According to N12, ZnCoTe2O6 (P21/c) has a magnetic moment of 0.30 μB/atom.

According to r2SCAN, the (0 0 1) facet of CaO2 (Immm) (13.7 Å thin film) has a surface energy of 0.84 J/m2.

According to PBEsol, the (11-20) facet of SrCuO6I (P312) (7.7 Å thin film) has a largest spin moment on one atom of 0.569 μB.

According to PBEsol, the (1 1 0) facet of Mg2PdAu8 (C2/m) (7.8 Å thin film) has a surface energy of 1.36 J/m2.